Computed values

| Crystal | Space group | Functional | Result |
|---|---|---|---|
| AuBi3 | P21/m | r2SCAN+rVV10 | avg. Bader charge (Au) -0.70 e; avg. Bader charge (Bi) 0.23 e |
| intermetallic CaMg₅Sn₆ | C2/m | DFT-r2SCAN | avg. Bader charge (Ca) 1.33 e; avg. Bader charge (Mg) 1.49 e; avg. Bader charge (Sn) -1.46 e |
| potassium manganese indium bromide KMn₂InBr₆ | C2/c | r2SCAN+U+rVV10 | avg. Bader charge (K) 0.85 e; avg. Bader charge (Mn) 1.32 e; avg. Bader charge (In) 0.74 e; avg. Bader charge (Br) -0.71 e |
| lanthanum silver bismuth sulfide La₂AgBiS₅ | Pnma | DFT-r2SCAN | avg. Bader charge (Ag) 0.37 e; avg. Bader charge (La) 1.94 e; avg. Bader charge (Bi) 1.37 e; avg. Bader charge (S) -1.12 e |
| silver indium sulfide Ag₂InS₃ | Fdd2 | DFT-r2SCAN | avg. Bader charge (Ag) 0.48 e; avg. Bader charge (In) 1.33 e; avg. Bader charge (S) -0.77 e |
| intermetallic Zr₄Ag₃ | I4/mmm | DFT-r2SCAN | avg. Bader charge (Ag) -0.91 e |
| mercury cadmium oxide HgCd₄O₅ | I4/m | DFT-r2SCAN | avg. Bader charge (Hg) 0.95 e; avg. Bader charge (Cd) 1.26 e; avg. Bader charge (O) -1.20 e |
| intermetallic LaMg₅Pd₂ | Immm | DFT-r2SCAN | avg. Bader charge (La) 1.45 e; avg. Bader charge (Mg) 1.13 e; avg. Bader charge (Pd) -3.55 e |
| cesium rubidium silver arsenide CsRb₃Ag₂As₂ | Pm | r2SCAN+rVV10 | avg. Bader charge (Cs) 0.67 e; avg. Bader charge (Rb) 0.73 e; avg. Bader charge (Ag) -0.24 e; avg. Bader charge (As) -1.19 e |
| intermetallic Co₂TaGa | P6₃/mmc | DFT-r2SCAN | avg. Bader charge (Co) -0.67 e; avg. Bader charge (Ta) 1.27 e; avg. Bader charge (Ga) 0.06 e |
| BaAl₂As₂O₇ | R32 | DFT-r2SCAN | avg. Bader charge (Ba) 1.71 e; avg. Bader charge (Al) 2.57 e; avg. Bader charge (As) 1.77 e; avg. Bader charge (O) -1.48 e |
| intermetallic Ni₆CuGa₃ | P2₁/m | DFT-r2SCAN | avg. Bader charge (Ni) -0.18 e; avg. Bader charge (Cu) -0.01 e; avg. Bader charge (Ga) 0.37 e |